Simulation summary

CuMnZrS4 [Imma]; r²SCAN; formation energy: -1.2 eV/atom
melilite-type Sr2MnSi2O7; r²SCAN+U; largest spin moment within a sphere: 4.05 μB; mean spin splitting in the top 1 eV of filled states: 0.000 eV; mean spin splitting in the bottom 1 eV of empty states: 0.00 eV
YHgTl [P-3m1]; r²SCAN; states at Fermi level with spin-orbit coupling: 0.18 per eV per atom
La5Zn4Ge [P4/mmm]; r²SCAN; width of hyperbolic range: 0.00 eV; mean interband ε2 from 800 to 2500 nm: 38
InSb3 [Amm2]; r²SCAN+rVV10; unscreened plasma energy of free electrons: 4.98 eV; least unscreened plasma energy over polarisations: 2.77 eV; lowest plasmon: 14.36 eV; plasmonic quality −ε1/ε2 at 633 nm: 0.35; sunlight absorbed by an opaque piece: 30 %; daylight through a 10 nm film: 16 %
CsAgNpS3 [Cmcm]; r²SCAN+rVV10; electron density of states mass: 5.9 m_e; effective density of conduction states at 300 K: 3.6e+20 per cm³; distance to the next conduction band of its spin: 0.00 eV; distance to the conduction bottom of the other spin: 0.82 eV; hole mass: 2.9 m_e; hole density of states mass: 4.4 m_e
Ba4Bi3F17 [P1]; HSE06; computed band gap: 6.5 eV
Mn2Ni2GeSi [Pmc21]; r²SCAN; states at the Fermi level per eV per atom of its element (Mn 3d): 0.44; states at the Fermi level per eV per atom of its element (Ni 3d): 0.27; states at the Fermi level per eV per atom of its element (Ge 4s): 0.024; states at the Fermi level per eV per atom of its element (Ge 4p): 0.19; states at the Fermi level per eV per atom of its element (Si 3p): 0.20
Mo2OsB2 [Pnnm]; r²SCAN; bulk modulus: 339 GPa
Ra2ScPuO6 [Fm-3m]; r²SCAN+U; nearest neighbours (Sc–O): 2.13 Å; nearest neighbours (Pu–O): 2.15 Å; nearest neighbours (Ra–O): 3.03 Å
Sc2Au17 [R-3m]; r²SCAN; nearest neighbours (Au–Au): 2.70 Å; nearest neighbours (Sc–Au): 3.10 Å
V5B2P [I4/mcm]; r²SCAN; resistivity times mean free path along worst axis: 24.3 ×10⁻¹⁶ Ω m²
Mg12In3Sn [P4/mmm]; r²SCAN; absorption of a small sphere in water (400 to 700 nm): 8.0 μm²/μm³; absorption of a small sphere in water (700 to 1350 nm): 2.3 μm²/μm³
Na3AgIn2 [Fd-3m]; r²SCAN; colour CIELAB (L*): 81; colour CIELAB (a*): 7; colour CIELAB (b*): -1; colour CIELAB (C*): 7
Al2O3 [C2/c]; r²SCAN; hole mass (along b): 2.5 m_e; hole mass (at 15° from [101]): 3.4 m_e; hole mass (at 17° from [10−1]): 5.0 m_e
C14H4S12 [P-1]; r²SCAN + SOC; r2SCAN gap with the coupling: 1.19 eV